DFT results

We ran r²SCAN on B2 PtAl (Pm-3m) and found that its volume is 14.4 Å³ per atom. When TaW2VP4 (No. 187) is calculated with r²SCAN, the resistivity from phonons at 300 K (in the basal plane) is 19.00 μΩ cm, the electron-phonon coupling constant λ is 0.300 and the electrons' mean free path at 300 K is 7.336 nm. We ran r²SCAN on SrSnS2 (No. 8) and found that its volume is 26.9 Å³ per atom. We ran GGA-PBEsol on WAlO4 (No. 65) (remark: without LO-TO splitting) and found that its highest zone-center phonon frequency is 868 cm⁻¹.